When LuGeS (P4/nmm) is calculated with vdW-DF-cx, the near-Fermi-level density of states (DOS, window half-width ≈ 0.4 eV) is 0.315 states/eV per atom.

When Co2RhNi3Cd6 (Immm) is calculated with v2-sregTM, the near-Fermi-level density of states (DOS, window half-width ≈ 0.4 eV) is 0.619 states/eV per atom, the spin polarization around the Fermi energy is -21.48 % and the largest single-site spin moment (m_max) is 1.558 Bohr magnetons.

When Ti3CoPt2Ge3 (R32) is calculated with SCAN+rVV10, the near-Fermi-level density of states (DOS, window half-width ≈ 0.4 eV) is 0.560 states/eV per atom.

When YCo2SiAs (Fmm2) is calculated with r2SCAN+rVV10, the near-Fermi-level density of states (DOS, window half-width ≈ 0.4 eV) is 0.489 states/eV per atom, the spin polarization around the Fermi energy is 8.65 % and the largest single-site spin moment (m_max) is 0.786 Bohr magnetons.

When Ru2AlSn (P4/mmm) is calculated with DFT (PBEsol), the near-Fermi-level density of states (DOS, window half-width ≈ 0.4 eV) is 0.506 states/eV per atom, the shear modulus (VRH average) is 113.0 GPa, the aggregate Young's modulus Y (VRH) is 288.4 GPa, the highest Γ-point phonon frequency of the simulation cell is 285.0 cm-1, the mixing enthalpy with respect to Pm-3m RuAl and Pm-3m RuSn is 0.533 meV per atom and the ν (Hill average) is 0.276.

We ran WC on Ge5C (P2_1) (+4.5% axial strain along [010] at fixed cross-section) and found that its near-Fermi-level density of states (DOS, window half-width ≈ 0.4 eV) is 0.270 states/eV per atom.

We ran DFT (r2SCAN) on NaCl-type cadmium(II) selenide (remark: doubtful) and found that its near-Fermi-level density of states (DOS, window half-width ≈ 0.4 eV) is 0.244 states/eV per atom.

We ran SG4 on CoSi2 (I4/mcm) and found that its near-Fermi-level density of states (DOS, window half-width ≈ 0.4 eV) is 0.357 states/eV per atom and its highest Γ-point phonon frequency of the simulation cell is 441.4 cm-1.

We ran hybrid DFT (HSE06) on Sc6InBi2S3 (C2/m) (cell parameters taken from Sc6InGa2S3) and found that its near-Fermi-level density of states (DOS, window half-width ≈ 0.4 eV) is 0.439 states/eV per atom.

When HfPd5 (P2/m) is calculated with DFT (PBEsol), the near-Fermi-level density of states (DOS, window half-width ≈ 0.4 eV) is 0.547 states/eV per atom and the highest Γ-point phonon frequency of the simulation cell is 218.5 cm-1.

We ran AM05 on Zr2TiPd3Zn6 (Imm2) and found that its near-Fermi-level density of states (DOS, window half-width ≈ 0.4 eV) is 0.456 states/eV per atom.

When Sc6TeSe12 (R-3) is calculated with DFT (PBEsol), the near-Fermi-level density of states (DOS, window half-width ≈ 0.4 eV) is 0.237 states/eV per atom.

When BaCuSnGe2 (I4mm) is calculated with LAK, the near-Fermi-level density of states (DOS, window half-width ≈ 0.4 eV) is 0.268 states/eV per atom.

We ran LDA (VWN) on Ta2MoCu6Al3 (Cmmm) and found that its near-Fermi-level density of states (DOS, window half-width ≈ 0.4 eV) is 0.420 states/eV per atom.

When MnPtNi2 (C2/m) is calculated with DFT (PBEsol), the near-Fermi-level density of states (DOS, window half-width ≈ 0.4 eV) is 1.053 states/eV per atom, the spin polarization around the Fermi energy is 19.97 % and the largest single-site spin moment (m_max) is 3.300 Bohr magnetons.

We ran PBEsol+SOC on ScNi2Si2 (I4/mmm) (cell parameters taken from EuNi2Si2) and found that its near-Fermi-level density of states (DOS, window half-width ≈ 0.4 eV) is 0.691 states/eV per atom.

When CaLa3Fe4C4 (I4mm) is calculated with DFT (PBEsol), the near-Fermi-level density of states (DOS, window half-width ≈ 0.4 eV) is 0.941 states/eV per atom, the shear modulus (VRH average) is 28.99 GPa, the aggregate Young's modulus Y (VRH) is 76.73 GPa, the highest Γ-point phonon frequency of the simulation cell is 582.5 cm-1, the mixing enthalpy with respect to P4/nmm CaFeC and P4/nmm LaFeC is 9.231 meV per atom and the ν (Hill average) is 0.323.

When Ta2W2Ru (Fmmm) is calculated with hybrid DFT (HSE06), the near-Fermi-level density of states (DOS, window half-width ≈ 0.4 eV) is 0.505 states/eV per atom.

When Al5Sb3O3 (Pmm2) is calculated with SCAN, the near-Fermi-level density of states (DOS, window half-width ≈ 0.4 eV) is 0.093 states/eV per atom.

When ordered Ge0.5Si0.5 (I4/mmm) is calculated with DFT (r2SCAN), the near-Fermi-level density of states (DOS, window half-width ≈ 0.4 eV) is 0.444 states/eV per atom.

When MoSi5C6 (P3m1) is calculated with GFN1-xTB (tight binding), the near-Fermi-level density of states (DOS, window half-width ≈ 0.4 eV) is 0.263 states/eV per atom.

We ran DFT (PBEsol) on WSi2C3 (P63mc) and found that its near-Fermi-level density of states (DOS, window half-width ≈ 0.4 eV) is 0.287 states/eV per atom.

When FeIr3 (P4/mmm) ((110) biaxial strain, ε = +2.4%) is calculated with DFT (PBEsol), the near-Fermi-level density of states (DOS, window half-width ≈ 0.4 eV) is 1.116 states/eV per atom, the highest Γ-point phonon frequency of the simulation cell is 215.7 cm-1, the largest single-site spin moment (m_max) is 2.522 Bohr magnetons, the E_strain is 31.08 meV per atom and the mean biaxial stress (tension positive) is 14.68 GPa.

When Nb6Pt3CuNi2 (C2/m) (at 10 GPa) is calculated with DFT (r2SCAN), the near-Fermi-level density of states (DOS, window half-width ≈ 0.4 eV) is 0.611 states/eV per atom.

When MgSc2Ti (Cmmm) is calculated with HISS+SOC, the near-Fermi-level density of states (DOS, window half-width ≈ 0.4 eV) is 0.609 states/eV per atom.

We ran SCAN+rVV10 on Zr6Ti4AgAu (I4/mmm) and found that its near-Fermi-level density of states (DOS, window half-width ≈ 0.4 eV) is 1.089 states/eV per atom.

We ran BEEF-vdW on ordered Mg1.5Cd0.5Pd3Si (R3m) and found that its near-Fermi-level density of states (DOS, window half-width ≈ 0.4 eV) is 0.289 states/eV per atom.

We ran DFT (r2SCAN) on PbGe3Te8 (P422) and found that its near-Fermi-level density of states (DOS, window half-width ≈ 0.4 eV) is 0.208 states/eV per atom and its highest Γ-point phonon frequency of the simulation cell is 167.7 cm-1.

We ran DFT (PBEsol) on Cd9InSb2 (P-3m1) and found that its near-Fermi-level density of states (DOS, window half-width ≈ 0.4 eV) is 0.343 states/eV per atom.

When MoRh2Si (P4/mmm) is calculated with DFT (r2SCAN), the near-Fermi-level density of states (DOS, window half-width ≈ 0.4 eV) is 0.592 states/eV per atom and the highest Γ-point phonon frequency of the simulation cell is 389.6 cm-1.

We ran hybrid DFT (HSE06) on TiAuIn2 (P4/mmm) and found that its near-Fermi-level density of states (DOS, window half-width ≈ 0.4 eV) is 0.459 states/eV per atom.

When TaZrSi (I4/mmm) is calculated with r2SCAN+rVV10, the near-Fermi-level density of states (DOS, window half-width ≈ 0.4 eV) is 0.577 states/eV per atom.